Computed values

When Be2Zr (P6/mmm) is calculated with DFT-PBEsol, the heat of formation is -0.2 eV/atom. When ZnAg$_2$AsSe$_4$ (I$\bar{4}$, tetragonal) is calculated with PET-MAD-S 1.6 (machine-learned potential), the heat of formation is -0.2 eV/atom. We ran PET-OMat-S (machine-learned potential) on Sn$_3$Cd$_5$S$_8$ (Pmm2, orthorhombic) and found that its heat of formation is -0.5 eV/atom. We ran DFT (r2SCAN) on Ga$_2$V$_6$C (I4/mmm, tetragonal) and found that its heat of formation is -0.3 eV/atom. When Mg8AuAl2 (Immm) is calculated with BEEF-vdW, the heat of formation is -0.1 eV/atom. We ran DFT (r2SCAN) on LaNiGe (P63/mmc) and found that its heat of formation is -0.7 eV/atom. When RuSc$_4$Mg$_3$ (P4/mmm, tetragonal) is calculated with DFT (r2SCAN), the heat of formation is -0.2 eV/atom. When ZnMgGeO$_4$ (Cm, monoclinic) is calculated with DFT (LDA) (remark: doubtful: it includes the strain energy of another functional's geometry), the heat of formation is -2.0 eV/atom. When CuAgBaSb$_2$ (P4/nmm, tetragonal) is calculated with r2SCAN+D3(BJ), the heat of formation is -0.6 eV/atom. When NiPd$_3$Sb$_8$ (R$\bar{3}$, rhombohedral) is calculated with OFR2 (remark: doubtful: it includes the strain energy of another functional's geometry), the heat of formation is -0.3 eV/atom. We ran SCAN+rVV10 on PdBaO$_3$ (C2/m, monoclinic) (remark: doubtful: it includes the strain energy of another functional's geometry) and found that its heat of formation is -1.8 eV/atom. We ran N12 on SnTiS$_4$ (P2$_1$/c, monoclinic) (remark: doubtful: it includes the strain energy of another functional's geometry) and found that its heat of formation is -0.5 eV/atom. When SnIn$_3$ (I4/mmm, tetragonal) is calculated with optB88-vdW (remark: doubtful: it includes the strain energy of another functional's geometry), the heat of formation is 0.1 eV/atom. We ran HSE06+D3(BJ) on HfTi5Te18 (P1) (remark: doubtful: it includes the strain energy of another functional's geometry) and found that its heat of formation is -0.6 eV/atom. We ran PET-OMat-S (machine-learned potential) on Cu$_4$Co (R$\bar{3}$m, rhombohedral) and found that its heat of formation is 0.1 eV/atom. When Ba2CaB2Se2S4 (P-1) is calculated with PET-OMAD-S (machine-learned potential), the heat of formation is -1.3 eV/atom. When Al$_4$AuPd (P4/mmm, tetragonal) is calculated with MACE-MPA-0 (machine-learned potential), the heat of formation is -0.5 eV/atom. We ran r2SCAN+rVV10 on Hf2S3Se (P21/m) (remark: doubtful: it includes the strain energy of another functional's geometry) and found that its heat of formation is -1.8 eV/atom. We ran r2SCAN+D3(BJ) on TiZr$_3$Te$_8$ (R$\bar{3}$m, rhombohedral) and found that its heat of formation is -1.0 eV/atom. We ran DFT (r2SCAN) on Hf$_3$N (R$\bar{3}$c, rhombohedral) and found that its heat of formation is -1.0 eV/atom. We ran DFT-PBEsol on LaZr8 (I4/mmm) and found that its heat of formation is 0.1 eV/atom. When Al$_8$NiCoPt$_2$Ru$_4$ (I4/mmm, tetragonal) is calculated with OFR2 (remark: doubtful: it includes the strain energy of another functional's geometry), the heat of formation is -0.8 eV/atom. We ran DFT-PBEsol on Li3CuAgO4 (Cm) and found that its heat of formation is -1.2 eV/atom. We ran DFT (LDA) on a 2D form of romarchite (stannous oxide) (1 monolayer) and found that its heat of formation is -1.3 eV/atom.